Compound; Symmetry; Theory; D(EF) [per eV per atom]
hexagonal ThPdIn intermetallic; P-62m; r2SCAN; 0.48
ScMg8Au6; R-3; r2SCAN; 0.37
Sc4CoIr; C2/c; r2SCAN; 0.63
monoclinic Y2Os2Ge2B; C2/m; r2SCAN; 0.35
tetragonal V5MnRu2 intermetallic; I4/mmm; r2SCAN; 0.57
HfRh2Pd; P4/mmm; r2SCAN; 0.84
trigonal titanium vanadium aluminum carbide TiV3Al2C2; P3m1; r2SCAN; 0.52
SrCa2GaN; P4/mmm; r2SCAN+rVV10; 0.43
YCu2P2; P-3m1; r2SCAN; 0.46
monoclinic iron rhodium arsenide FeRhAs; P21/m; r2SCAN; 0.25
monoclinic silver titanium telluride AgTi2Te4; P2/m; r2SCAN+rVV10; 0.51
monoclinic Gd4B3C4; P2/m; r2SCAN; 0.16
Mg2Ag5Zn; Pbam; r2SCAN; 0.26
La4RhSe2S; P2/m; r2SCAN+rVV10; 0.69
AuGe3Te4; Amm2; r2SCAN+rVV10; 0.32
LaMg9Pd2; I41/amd; r2SCAN; 0.62
orthorhombic platinum copper silicide PtCuSi; Pnma; r2SCAN; 0.28
SbTe3; P4/mmm; r2SCAN+rVV10; 0.57
tetragonal Pd4Pt5Zn intermetallic; P4/mmm; r2SCAN; 1.44
tetragonal YScPtAg intermetallic; P4mm; r2SCAN; 0.76
Sc4AgZn3; P4/mmm; r2SCAN; 0.73
orthorhombic Ti3Ta2Nb7 intermetallic; Immm; r2SCAN; 1.47
orthorhombic Ca5MgZn6 intermetallic; Immm; r2SCAN; 0.60
ScTaFe4; F-43m; r2SCAN; 0.59